formula; space group; functional; surface energy γ [J m-2]
CdLaCsTe₃(010); Cmcm; r2SCAN+rVV10; 0.3
Ba₃As₂P(101̄1); P6̄2m; r2SCAN+rVV10; 0.7